DFT results

| Crystal | Space group | Theory | Remark | Result |
|---|---|---|---|---|
| orthorhombic Dy2SnS5 | No. 55 | r²SCAN | - | maximum phonon wavenumber 351 cm^-1; highest zone-center longitudinal optical phonon frequency 351 cm^-1; average phonon wavenumber 195 cm^-1; Debye temperature θD from the average phonon frequency 374 K; max. phononic bandgap width 0 cm^-1; ZPVE 36.2 meV/atom |
| Ba3Ag2S4 | C2/m | r2SCAN+rVV10 | - | maximum phonon wavenumber 270 cm^-1; highest zone-center longitudinal optical phonon frequency 270 cm^-1; average phonon wavenumber 132 cm^-1; Debye temperature θD from the average phonon frequency 254 K; max. phononic bandgap width 0 cm^-1; ZPVE 24.6 meV/atom |
| Li2FeF5 | C2/c | r2SCAN+U | - | maximum phonon wavenumber 652 cm^-1; highest zone-center longitudinal optical phonon frequency 652 cm^-1; average phonon wavenumber 303 cm^-1; Debye temperature θD from the average phonon frequency 581 K; max. phononic bandgap width 0 cm^-1; ZPVE 56.3 meV/atom |
| orthorhombic Zr3O3N2 | No. 63 | r²SCAN | - | maximum phonon wavenumber 785 cm^-1; highest zone-center longitudinal optical phonon frequency 782 cm^-1; average phonon wavenumber 375 cm^-1; Debye temperature θD from the average phonon frequency 719 K; max. phononic bandgap width 0 cm^-1; ZPVE 69.7 meV/atom |
| orthorhombic Ca4Bi6O13 | No. 38 | r²SCAN | - | maximum phonon wavenumber 732 cm^-1; highest zone-center longitudinal optical phonon frequency 714 cm^-1; average phonon wavenumber 266 cm^-1; Debye temperature θD from the average phonon frequency 511 K; max. phononic bandgap width 35 cm^-1; ZPVE 49.5 meV/atom |
| BaSc2S4 | Cmcm | r²SCAN | - | maximum phonon wavenumber 400 cm^-1; highest zone-center longitudinal optical phonon frequency 400 cm^-1; average phonon wavenumber 198 cm^-1; Debye temperature θD from the average phonon frequency 380 K; max. phononic bandgap width 0 cm^-1; ZPVE 36.9 meV/atom |
| monoclinic calcium peroxide | No. 15 | r²SCAN | - | maximum phonon wavenumber 892 cm^-1; average phonon wavenumber 339 cm^-1; Debye temperature θD from the average phonon frequency 651 K; max. phononic bandgap width 388 cm^-1; ZPVE 63.1 meV/atom; specific heat cv at 298 K 0.825 J/(g K) |
| orthorhombic Zr3NiO | No. 63 | r²SCAN | - | maximum phonon wavenumber 419 cm^-1; average phonon wavenumber 205 cm^-1; Debye temperature θD from the average phonon frequency 393 K; max. phononic bandgap width 133 cm^-1; ZPVE 38.1 meV/atom; specific heat cv at 298 K 0.326 J/(g K) |
| trigonal Cs3GdSb2O6 | No. 164 | r²SCAN | - | maximum phonon wavenumber 749 cm^-1; average phonon wavenumber 233 cm^-1; Debye temperature θD from the average phonon frequency 448 K; max. phononic bandgap width 235 cm^-1; ZPVE 43.4 meV/atom; specific heat cv at 298 K 0.290 J/(g K) |
| tetragonal DyNiB4 | No. 139 | r²SCAN | - | maximum phonon wavenumber 1142 cm^-1; average phonon wavenumber 481 cm^-1; Debye temperature θD from the average phonon frequency 922 K; max. phononic bandgap width 28 cm^-1; ZPVE 89.4 meV/atom; specific heat cv at 298 K 0.367 J/(g K) |
| hexagonal K3SmGa3B12S12I | No. 182 | r²SCAN | - | maximum phonon wavenumber 1011 cm^-1; highest zone-center longitudinal optical phonon frequency 1011 cm^-1; average phonon wavenumber 404 cm^-1; Debye temperature θD from the average phonon frequency 776 K; max. phononic bandgap width 93 cm^-1; ZPVE 75.2 meV/atom |
| trigonal PtRu2O6 | No. 164 | r²SCAN | may be too low, without LO-TO splitting | maximum phonon wavenumber 746 cm^-1 |